Computed values

crystal & system & theory & remark & result \\
\hline
isolated neutral Kr–I diatomic system & lowest electronic state found, relative to the separate atoms & scalar-relativistic PBE0 & not checked against measurements & potential energy of interaction with the atoms 0.7 Å apart 964.3 eV; potential energy of interaction with the atoms 0.8 Å apart 588.6 eV; potential energy of interaction with the atoms 0.9 Å apart 372.0 eV; potential energy of interaction with the atoms 1 Å apart 245.7 eV; potential energy of interaction with the atoms 1.1 Å apart 167.9 eV; potential energy of interaction with the atoms 1.2 Å apart 117.0 eV \\
isolated neutral Ar–Sb diatomic system & lowest electronic state found, relative to the separate atoms & scalar-relativistic r2SCAN & not checked against measurements & potential energy of interaction with the atoms 3.25 Å apart 0.152 eV; potential energy of interaction with the atoms 3.5 Å apart 0.061 eV; potential energy of interaction with the atoms 3.75 Å apart 0.020 eV \\
isolated As⁰–As⁰ atom pair & lowest electronic state found, relative to the separate atoms & scalar-relativistic Hartree-Fock & not checked against measurements & potential energy of interaction with the atoms 0.25 Å apart 11027.8 eV; potential energy of interaction with the atoms 0.3 Å apart 7186.6 eV; potential energy of interaction with the atoms 0.35 Å apart 4762.4 eV; potential energy of interaction with the atoms 0.4 Å apart 3313.1 eV; potential energy of interaction with the atoms 0.45 Å apart 2385.5 eV; potential energy of interaction with the atoms 0.5 Å apart 1732.9 eV \\
isolated neutral Zr–Tc diatomic system & lowest electronic state found, relative to the separate atoms & scalar-relativistic ωB97M-V & not checked against measurements & potential energy of interaction with the atoms 1.3 Å apart 34.71 eV; potential energy of interaction with the atoms 1.4 Å apart 18.08 eV; potential energy of interaction with the atoms 1.5 Å apart 8.008 eV; potential energy of interaction with the atoms 1.6 Å apart 2.122 eV; potential energy of interaction with the atoms 1.8 Å apart -2.508 eV; potential energy of interaction with the atoms 2 Å apart -3.343 eV \\
isolated neutral Zr–Mo diatomic system & lowest electronic state found, relative to the separate atoms & scalar-relativistic ωB97M-V & not checked against measurements & potential energy of interaction with the atoms 0.7 Å apart 822.6 eV; potential energy of interaction with the atoms 0.8 Å apart 503.8 eV; potential energy of interaction with the atoms 0.9 Å apart 305.5 eV; potential energy of interaction with the atoms 1 Å apart 183.7 eV; potential energy of interaction with the atoms 1.1 Å apart 110.3 eV; potential energy of interaction with the atoms 1.2 Å apart 65.83 eV \\
an isolated pair of neutral N and Hg atoms & lowest electronic state found, relative to the separate atoms & scalar-relativistic CCSD(T) & not checked against measurements & potential energy of interaction with the atoms 1.1 Å apart 39.27 eV; potential energy of interaction with the atoms 1.2 Å apart 24.51 eV; potential energy of interaction with the atoms 1.3 Å apart 15.26 eV; potential energy of interaction with the atoms 1.4 Å apart 9.478 eV; potential energy of interaction with the atoms 1.5 Å apart 5.944 eV; potential energy of interaction with the atoms 1.6 Å apart 3.800 eV \\
isolated neutral Li–Ge diatomic system & lowest electronic state found, relative to the separate atoms & scalar-relativistic ωB97M-V & not checked against measurements & potential energy of interaction with the atoms 0.07 Å apart 11631.8 eV; potential energy of interaction with the atoms 0.1 Å apart 6807.6 eV; potential energy of interaction with the atoms 0.125 Å apart 4742.7 eV; potential energy of interaction with the atoms 0.15 Å apart 3448.4 eV; potential energy of interaction with the atoms 0.2 Å apart 1966.7 eV; potential energy of interaction with the atoms 0.25 Å apart 1209.9 eV \\
isolated neutral Ge–As diatomic system & lowest electronic state found, relative to the separate atoms & scalar-relativistic Hartree-Fock & not checked against measurements & potential energy of interaction with the atoms 0.6 Å apart 938.8 eV; potential energy of interaction with the atoms 0.7 Å apart 548.8 eV; potential energy of interaction with the atoms 0.8 Å apart 308.1 eV; potential energy of interaction with the atoms 0.9 Å apart 181.1 eV; potential energy of interaction with the atoms 1 Å apart 111.4 eV; potential energy of interaction with the atoms 1.1 Å apart 70.87 eV \\